Simulation summary

Crystal, Symmetry, System, Theory, Remark, Result
4H-SiC, -, "complex of Ge substituting for Si and a C-site vacancy, hk pair with h on the Si sublattice and k on the C sublattice, net magnetic moment 1 μB when the charge is +1 and 0 μB when it is 0", DD-r2SCAN, -, charge-state transition level (0/+1) referenced to the VBM 1.94 eV; charge-state transition level (0/+1) under the CBM 1.56 eV
quartz (SiO2), P3221, "complex of Zr substituting for Si and Zr substituting for Si, net spin moment: 0 μB for charge 0, 1 μB for charge -1, metastable defect configuration for charge 0", r²SCAN, the same atoms are lower as another defect; the pair isn't bound at some charges; this method missed its lab check, charge-state transition level (−1/0) referenced to the VBM 5.94 eV; charge-state transition level (−1/0) under the CBM 0.67 eV
additional Fe atom in F-doped silica glass (SiOF) with 7% F, -, "ensemble mean over amorphous models, lowest-energy site in each", r²SCAN, not checked against measurements; the glass is a bond-switching model; inside a band, charge-state transition level (+2/+3) referenced to the VBM -1.34 eV
2H-AlN, -, "complex of Ca substituting for Al and Ge substituting for Al, ground-state structure at each charge state q", r²SCAN, the pair may not be bound; not checked against measurements, "charge-state transition level (−2/0) referenced to the VBM 4.46 eV; ∂(ε(0/-2) − E_VBM)/∂P 29 meV/GPa; pressure dependence of the (0/-2) level depth below EC, d(EC − ET)/dP 14 meV/GPa"
o-HfO2, Pca21, "C substituting for O, O site with Hf coordination number 4 and average bond distance 2.18 Å, supercell moment 1 μB for charge -1, 0 μB for charge -2", r²SCAN, this method missed its lab check, charge-state transition level (−2/−1) referenced to the VBM 2.37 eV; charge-state transition level (−2/−1) under the CBM 2.57 eV
rutile SnO2, -, "Au substituting for Sn, ground-state structure at each charge state q", DD-r2SCAN, not checked against measurements, "charge-state transition level (0/+1) referenced to the VBM 2.41 eV; ∂(ε(+1/0) − E_VBM)/∂P 20 meV/GPa; pressure dependence of the (+1/0) level depth below EC, d(EC − ET)/dP 34 meV/GPa"
cubic Y2O3, Ia-3, "complex of Al substituting for Y and Zr substituting for Y, ground-state structure at each charge state q", HSE06, its two charges lie on unlike sites or axes; not checked against measurements, "charge-state transition level (0/+1) referenced to the VBM 5.05 eV; ∂(ε(+1/0) − E_VBM)/∂P 14 meV/GPa; pressure dependence of the (+1/0) level depth below EC, d(EC − ET)/dP 15 meV/GPa"
C adatom on a freestanding 2H-MoS2 monolayer, -, -, rev-vdW-DF2, "at one charge the adatom has sunk in, nearly as a split interstitial; the same atoms are lower as another defect; such values missed their lab check", charge-state transition level (0/+1) referenced to the VBM 0.68 eV; charge-state transition level (0/+1) under the CBM 1.05 eV; position of the +1/0 defect transition level relative to E_vac -5.48 eV